Computed values

| crystal | space group | system | functional | remark | result |
|---|---|---|---|---|---|
| CuSnO2 | P4mm | free-standing 2D crystal, 3-layer stack | PBE+D3 | doubtful | WF 5.0 eV |
| (11-20)-oriented GaAlNAs surface | P3m1 | t_film = 7.1 Å | DFT-PBEsol | - | E_surf 0.2 J/m² |